{"compound": "Ir (001)–Hf-terminated SrHfO3 (010) (orthorhombic perovskite type) interface", "method": "r2SCAN+rVV10 with HSE06 band edges", "electron barrier [eV]": 3.08}
{"compound": "diamond (110) with a Sc overlayer", "method": "r2SCAN with HSE06 band edges", "remark": "this method failed its lab check", "electron barrier [eV]": 4.30, "hole barrier [eV]": 1.00}
{"compound": "Mo2S3 on AlGaN2(0001)", "method": "r2SCAN with HSE06 band edges", "remark": "this method failed its lab check", "electron barrier [eV]": 1.24, "hole barrier [eV]": 2.94}
{"compound": "Sb(0001) on LaScO3(100) (orthorhombic perovskite structure)", "method": "r2SCAN+rVV10 with HSE06 band edges", "electron barrier [eV]": 3.30}
{"compound": "single-layer MoSi2N4 on a Ti (11-20) electrode", "method": "r2SCAN+rVV10 with HSE06 band edges", "remark": "this method failed a lab check: a barrier's change between two contacts, against spectra", "electron barrier [eV]": -0.055, "hole barrier [eV]": 2.432}
{"compound": "P3121 Se (10-10) contacted by Fm-3m Ag (111)", "method": "r2SCAN+rVV10 with HSE06 band edges", "remark": "this method failed a lab check: a barrier's change between two metals on one substrate", "electron barrier [eV]": 0.55, "hole barrier [eV]": 1.03}
{"compound": "a-BeO/single-layer MoS2", "method": "r2SCAN with hybrid band edges", "remark": "a learned potential made the glass; this method failed its lab check", "electron barrier [eV]": 4.102, "hole barrier [eV]": 2.145}
{"compound": "a-Al2Hf2O7/InAs", "method": "r2SCAN with hybrid band edges", "remark": "a learned potential made the glass; this method failed its lab check", "electron barrier [eV]": 3.629, "hole barrier [eV]": 2.777}